With DFT-PBEsol, we obtain for the band of the Si-O stretch of O bonded to Mg and Si (one mode per cell) at the reacting site after the step O-SiMe3* + MgCp2 → O-Mg(C5H5)* + Si(C5H5)Me3 (earlier: SiMe3(NMe2) binds at O-H and loses NMe2 as HNMe2) on (101)-oriented alpha-cristobalite SiO2 with 4.9 Q3 Si-OH surface sites per nm² (1.6 nm² cell) (remark: the product may have lower forms) a mean length of the stretching bonds of 1.602 Å.

Calculations on the band of the Si-N stretch of NH2 bonded to Si (3 modes per cell) at the reacting site before the step N-H* + Ru(EtCp)(dmpd) → N-Ru(EtCp)* + Hdmpd (dmpd = 2,4-dimethylpentadienyl) on β-Si3N4(0001) functionalized with NH2 at 6.0/nm² and NH at 6.0/nm² (1.5 nm² cell) with DFT-PBEsol yield a mean length of the stretching bonds of 1.732 Å.